Simulation summary

amorphous La54Zr32Si14 oxide by r2SCAN with HSE06's shift (remark: a learned potential made the glass) → calculated Tauc bandgap E$_{g}$ 5.38 eV, index of refraction at 633 nm 2.030
84Ta$_{2}$O$_{5}$·16Al$_{2}$O$_{3}$ glass by r2SCAN with HSE06's shift (remark: a learned potential made the glass) → calculated Tauc bandgap E$_{g}$ 4.75 eV, index of refraction at 633 nm 2.022
78.8SiO$_{2}$·13.9B$_{2}$O$_{3}$·7.3Al$_{2}$O$_{3}$ glass by r2SCAN with HSE06's shift (remark: a learned potential made the glass) → calculated Tauc bandgap E$_{g}$ 7.65 eV, index of refraction at 633 nm 1.485
64.3Al$_{2}$O$_{3}$·26.1GeO$_{2}$·9.6Nb$_{2}$O$_{5}$ glass by r2SCAN with HSE06's shift (remark: a learned potential made the glass) → calculated Tauc bandgap E$_{g}$ 4.71 eV, index of refraction at 633 nm 1.771
Si$_{0.74}$Al$_{0.26}$O$_{0.994}$N$_{0.584}$ glass by r2SCAN with HSE06's shift (remark: a learned potential made the glass) → calculated Tauc bandgap E$_{g}$ 5.43 eV, index of refraction at 633 nm 1.751
62GeO$_{2}$·22TiO$_{2}$·10HfO$_{2}$·6TeO$_{2}$ glass by r2SCAN with HSE06's shift (remark: a learned potential made the glass) → calculated Tauc bandgap E$_{g}$ 4.61 eV, index of refraction at 633 nm 1.827
51.5In$_{2}$O$_{3}$·28.8SiO$_{2}$·19.7WO$_{3}$ glass by r2SCAN with HSE06's shift (remark: a learned potential made the glass) → calculated Tauc bandgap E$_{g}$ 3.55 eV, index of refraction at 633 nm 1.961
64.2SnO$_{2}$·25.8In$_{2}$O$_{3}$·10.1WO$_{3}$ glass by r2SCAN with HSE06's shift (remark: a learned potential made the glass) → calculated Tauc bandgap E$_{g}$ 2.77 eV, index of refraction at 633 nm 2.084
41.8Al$_{2}$O$_{3}$·41.1SrO·17HfO$_{2}$ glass by r2SCAN with HSE06's shift (remark: a learned potential made the glass) → calculated Tauc bandgap E$_{g}$ 5.49 eV, index of refraction at 633 nm 1.740
88.3SiO$_{2}$·11.7Li$_{2}$O glass by r2SCAN with HSE06's shift (remark: a learned potential made the glass) → calculated Tauc bandgap E$_{g}$ 7.30 eV, index of refraction at 633 nm 1.499
amorphous Sn56Mg24W20 oxide by r2SCAN with HSE06's shift (remark: a learned potential made the glass) → calculated Tauc bandgap E$_{g}$ 3.66 eV, index of refraction at 633 nm 1.963
Si$_{0.7}$B$_{0.16}$Mg$_{0.14}$O$_{0.532}$N$_{0.832}$ glass by r2SCAN with HSE06's shift (remark: a learned potential made the glass) → calculated Tauc bandgap E$_{g}$ 5.03 eV, index of refraction at 633 nm 1.833